Computed values

α-Al2O3 [R-3c], Ga on Al's site next to interstitial Cu, charge +2, spin 1/2, about C1 symmetry, nucleus: Cu with 6 O at 1.90 to 2.04 Å and 2 Al at 2.24 to 2.25 Å, part of the defect and with the most spin | PBEsol on HSE06 geometries (remark: transition-metal guests' couplings missed their lab check; much of the isotropic part may be the PAW potential's error; the orbital term is left out, and may be large) | isotropic ⁶³Cu hyperfine coupling a -155 MHz
clean Ru(0001), O atom (bonded to H and C, and to Ru of the surface) of intact adsorbed tBuOH, adsorbate coverage of 0.99 per nm² | PBEsol ΔSCF on r²SCAN+rVV10 geometries (remark: its lab check passed, but had no case like this) | core-level O 1s binding energy (from the Fermi level, calibrated to one measured line) 532.72 eV
α-cristobalite SiO₂(101) with single silanols (one OH per surface Si) at 4.9 per nm², reaction O-V(C5H5)* + H2O → O-V(OH)* + CpH (co-reactant's ligand exchange; following O-H* + VCp2 → O-V(C5H5)* + CpH; the grafted V is bonded to one O and one OH of the surface), 1.63 nm² supercell | r²SCAN+rVV10 (remark: not checked against measurements) | adsorption energy before reaction (negative if bound) -0.97 eV | reaction energy (from the separated reactants to the separated products) 0.96 eV | reaction energy (from the separated reactants to the separated products, at the best site found) 0.87 eV | reaction energy (from the separated reactants to the adsorbed products, before desorption) -0.36 eV | desorption energy of the gaseous product 1.32 eV
fluorinated monoclinic HfO2(-111), with 18.3 F per nm², one impact of a neutral 25 eV Xe atom, incident along the normal, aimed at a point 0.1 Å from the highest Hf atom, on a line that passes 0.54 Å from F 1.8 Å above the top and 0.10 Å from Hf at the top, slab at 0 K, depths below the host's highest atom, negative above it | r²SCAN molecular dynamics (remark: the total energy wasn't well conserved; one trajectory, not a mean) | gain in potential energy (at 77.2 fs) 13.12 eV | gain in potential energy (at 104.1 fs) 10.27 eV | gain in potential energy (at 144.9 fs) 15.38 eV | gain in potential energy (at 186.9 fs) 13.72 eV | gain in potential energy (at 228 fs) 12.48 eV | gain in potential energy (at 270 fs) 11.50 eV
clean (101̄0) surface of AlN, surface Al atom (bonded to 3 N, and to F of the adsorbate; 0.1 Å above the adsorbate-free surface's top heavy atom; one of 2 alike) beside intact adsorbed BF3, adsorbate coverage of 1.08 per nm² | r²SCAN ΔSCF on r²SCAN+rVV10 geometries (remark: its lab check passed, but had no case like this; at best metastable, as a reacted form is lower; a bond of the surface opens) | core-level Al 2p3/2 binding-energy shift (relative to the substrate's own line) 0.72 eV | initial-state part of the Al 2p3/2 shift (relative to the substrate's own line) 0.37 eV | final-state (screening) part of the Al 2p3/2 shift (relative to the substrate's own line) 0.35 eV
amorphous In-Ga-Zn oxide (In:Ga:Zn = 5:1:3), In atom (bonded to 6 O; 3.90 Å from the defect) at an O vacancy holding two H (charge 0; as two H on metals; the missing O was bonded to 2 In and 2 Zn; nearest metals In at 2.1 Å, Zn at 2.3 Å, In at 2.4 Å, Zn at 2.6 Å and Zn at 3.7 Å) | DFT (r2SCAN) (remark: not checked against measurements; a learned potential made the glass; with the core hole its sign may differ) | initial-state In 1s binding-energy shift (relative to its element's mean in the defect-free film) -0.12 eV | initial-state In 1s binding-energy shift (relative to the same atom without the defect) 0.09 eV
MoOCl₃(a) → MoCl₃(a) + O(a) on the Mo(110) surface with a preadsorbed aluminum density of 14.3 atoms/nm², supercell area of 1.12 nm² | harmonic transition-state theory on RPBE//rev-vdW-DF2 (remark: it may split as it lands; may be too fast, as any rise to the separated fragments isn't counted; further bonds break past the saddle) | log10 of the forward rate constant in s⁻¹ (200 °C) 8.9 | log10 of the forward rate constant in s⁻¹ (300 °C) 9.6 | log10 of the forward rate constant in s⁻¹ (400 °C) 10.1
monoclinic ZrO₂, Sc–Ge defect pair (ScZr–GeZr), q = -1 | DFT (r2SCAN) (remark: such values missed their lab check, which had only other elements) | initial-state Zr 3d binding-energy shift from the perfect crystal (one atom 3.0 Å from the defect's centre) -0.34 eV | initial-state Zr 3d binding-energy shift from the perfect crystal (one atom 4.0 Å from the defect's centre) -0.35 eV | initial-state Zr 3d binding-energy shift from the perfect crystal (one atom 4.3 Å from the defect's centre) -0.18 eV